First-principles data

compound	symmetry	case	method	distance between the Mo-Al neighbours that the load stretches most (at 38.5% shear strain) [Å]
Mo$_{3}$Al	Pm$\bar{3}$n	structure type Cr$_{3}$Si, shear plane (001), shear direction [010], other σ$_{ij}$ = 0	r²SCAN	3.328